Calculated properties

crystal & system & method & remark & lowest segregation energy, referenced to a substitutional site in bulk Al (negative values favour segregation) [eV] \\
\hline
Si at the Σ5 (001) twist grain boundary in fcc Al & one solute atom per 0.80 nm² & r2SCAN & this method missed its lab check & -0.28 \\